Calculated properties

r²SCAN gives GaAlAs2 (P-4m2) with Zn on 12.5% of the Ga sites (1.4×10²¹ cm⁻³) (ordered alloy, periodic array of neutral dopants, at the undoped r2SCAN lattice, no spin-orbit coupling) (remark: the same calculation in HSE06 missed its lab check) a theoretical Δ(E$_{C}$ − E$_{V}$) on doping for the host-like band edges of 0.041 eV.

PBE0-D3(BJ) on r2SCAN+rVV10 geometries predicts that the reaction Mg-O + NH3 → Mg-NH2 + H-O of one molecule with one Mg-O bond in non-crystalline CaMgSi$_{2}$O$_{6}$ (at one 2.01 Å bond picked for a low transition state, with the attacked Mg bonded to 4 O, and the leaving O to 1 Si, 2 Mg and 1 Ca at angles of 87°, 113° and 126° to the bond) (remark: barely checked against measurements; a learned potential made the glass; other bonds change too; probably about 0.2 eV too low, to judge by coupled cluster on molecules; the search is unsure in glasses with a metal) has a transition-state energy relative to the gas-phase molecule and pristine glass of 0.83 eV and an activation energy relative to the molecule's lowest-energy state next to the bond of 1.29 eV.

HSE06 gives Ta incorporated on the Mg sublattice in MgZn$_{3}$Se$_{4}$ (#215) (alloy with an ordered atomic arrangement) (remark: a further charge may be stable) a highest stable charge state of 3 e and a lowest thermodynamically stable charge state of 0.00 e.

LAK on r2SCAN geometries predicts that a Zn atom (bonded to 4 O; 2.68 Å from the defect) at interstitial H (charge -1; as H on metal; nearest metals In at 1.8 Å, In at 1.9 Å, Zn at 2.7 Å, Zn at 3.0 Å and In at 3.2 Å) in a-InGaZnO (In:Ga:Zn = 2:1:1) (remark: such values missed their lab check; a learned potential made the glass; usually not the lowest form at this charge) has a nuclear quadrupole coupling constant C_Q of ⁶⁷Zn of -29.9 MHz.

r²SCAN predicts that a complex of As incorporated on the Ge sublattice and the H interstitial in rutile germania (charge 0, C1 symmetry, local vibrational mode: the highest of 2, mainly a stretch of O-H) (remark: the neighbours' giving way would lower it by roughly 3%) has a single-mode anharmonic fundamental ν$_{01}$ of 3176 cm⁻¹, an anharmonic v = 0 → 2 transition wavenumber of 6086 cm⁻¹, an anharmonic fundamental frequency with H replaced by D of 2361 cm⁻¹, an anharmonic H/D frequency ratio of 1.345 and a relative frequency shift due to anharmonicity Δν$_{anh}$/ν$_{harm}$ of -7.0 %.

PBEsol on HSE06 geometries gives a complex of As incorporated on the Si sublattice and Ti incorporated on the Si sublattice in 4H-silicon carbide (4H polytype, charge 0, spin 1/2, on the hexagonal site of Si and the quasi-cubic site of Si, about Cs symmetry, nucleus: Si with 4 C at 1.83 to 1.90 Å, 3.11 Å from the atom with the most spin, mean of 2 alike) a spin-up minus spin-down electron count in the atom's Voronoi cell of 0.009 electrons.

HISS gives Tc incorporated on the Si sublattice in β-silicon nitride (M$_{tot}$ = 1 μ_B at q = +2, M$_{tot}$ = 2 μ_B at q = +1) (remark: this method missed its lab check) a (+1/+2) charge transition level above the VBM of 0.35 eV and a (+1/+2) charge transition level below the CBM of 6.27 eV.

r2SCAN+rVV10 predicts that a free-standing fluorite (Fm-3m) CeO$_{2}$(100) slab with 6 cation layers (clean slab with optimized in-plane lattice vectors, areas as cleaved) (remark: the same calculation in HSE06 missed its lab check; the k-mesh can miss a band edge) has a bulk-referenced ionization potential (average of the two surfaces) of 7.75 eV.